Formula & Space group & Case & Theory & Calculated surface bandgap E$_g$ [eV] \\
\hline
orthorhombic barium dititanate & Pnma, orthorhombic & (001)-oriented surface, O termination above Ba & DFT-r2SCAN & 2.87 \\
monoclinic aluminum ruthenium oxide AlRuO$_4$ & P2$_1$/c, monoclinic & (010)-oriented surface, 2 O termination above AlRu & DFT-r2SCAN & 0.39 \\
c-boron phosphide & - & (100)-oriented surface, half a layer of P termination above B & DFT-r2SCAN & 0.00 \\
monoclinic C$_8$HN$_4$O$_2$Rb & P2$_1$/c, monoclinic & (001)-oriented surface, N termination above C & r2SCAN+rVV10 & 1.59 \\
orthorhombic InP$_4$N$_7$ & Pmn2$_1$, orthorhombic & (010)-oriented surface, In (out of InP$_2$) termination above 2 N, 2 P (out of InP$_2$) and 3 N & DFT-r2SCAN & 2.27 \\
hexagonal indium aluminum oxide InAlO$_3$ & P6$_3$/mmc, hexagonal & (10$\bar{1}$1)-oriented surface, half a layer of In termination above 2 O & DFT-r2SCAN & 1.58 \\
rhombohedral nickel platinum fluoride NiPtF$_6$ & R$\bar{3}$, rhombohedral & (10$\bar{1}$4)-oriented surface, half a layer of F termination above half a layer of F and NiPtF$_2$ & r2SCAN+U & 1.40 \\
cubic gallium aluminum antimonide Ga$_3$AlSb$_4$ & P$\bar{4}$3m, cubic & (100)-oriented surface, half a layer of Ga termination above 2 Sb & r2SCAN+rVV10 & 0.48 \\
tetragonal copper cobalt tin sulfide & I$\bar{4}$2m, tetragonal & (001)-oriented surface, half a layer of Cu termination above 2 S & DFT-r2SCAN & 0.69 \\
triclinic C$_6$H$_6$CdN$_{10}$O$_2$S & P$\bar{1}$, triclinic & (102)-oriented surface, N termination above C$_2$H$_2$N & r2SCAN+rVV10 & 2.19 \\
monoclinic Zn$_2$Sn$_2$Sb$_3$P & C2, monoclinic & (100)-oriented surface, half a layer of Sb termination above ZnSn & r2SCAN+rVV10 & 0.31 \\
monoclinic C$_2$H$_3$CuN$_4$S & P2$_1$/c, monoclinic & (101)-oriented surface, H (out of NH) termination above H (out of NH), C (out of CHS), HS (out of CHS), N (out of NH), CuCN, N, N (out of NH) and NH & r2SCAN+rVV10 & 2.25 \\
Sr3AlN3 & P21/c & (10-1) surface, ending in 2 Sr over SrAl & DFT-r2SCAN & 0.58 \\
X1-gadolinium oxyorthosilicate & - & (100)-oriented surface, O termination above Gd, O and SiO & DFT-r2SCAN & 4.25 \\
orthorhombic silver copper sulfide & Pnma, orthorhombic & (001)-oriented surface, Cu termination above Ag & DFT-r2SCAN & 0.65 \\
Bi3GaO6 & Cmc21 & (110) surface, ending in O over Bi, O and Ga & DFT-r2SCAN & 3.02 \\